Simulation summary

compound, symmetry, case, method, computed VBM–CBM gap [eV], experiment
AgInSe2, P42/m, +1% uniaxial strain along [100], HSE, 3.2, unstrained AgInSe2 (I-42d): band gap 1.2 eV
Bi3SbSeTe5, #160, -, rev-vdW-DF2, 0.2, -
TiSn4S8Se2, #12, -, HSE06+D3(BJ), 0.9, -
Sc2TaNbN4O2, #6, -, B3LYP, 3.7, -
Nb2WCo5, Imm2, -, r²SCAN, 0.0, -
CaLaYCu6, #191, -, HSE, 0.0, -
Mg3Nb6O11, P-3m1, -0.75% biaxial strain in the (10-10) plane, HSE, 1.2, -
NiRh7Pd2, #5, ε_biax = +1.6% in the (001) plane, HISS, 0.0, -
Pd4Ag2Au3, Immm, -, DFT-LDA, 0.0, -
InGaAsSb, #47, -, vdW-DF3-opt2, 0.0, -
Hf2ZrTiO8, #12, ε_biax = +0.5% in the (001) plane, HSE, 4.2, -
GeTeF6, #148, at a pressure of 15 GPa, PBE0, 3.9, -